Calculated properties

Crystal & Symmetry & Functional & Remark & Energy of mixing from TiSiO4 and ZrSiO4 in the C2 structure [meV/atom] \\
\hline
ZrTiSi2O8 & P1 & DFT-r2SCAN & doubtful: it includes the strain energy of another functional's geometry & 3.687 \\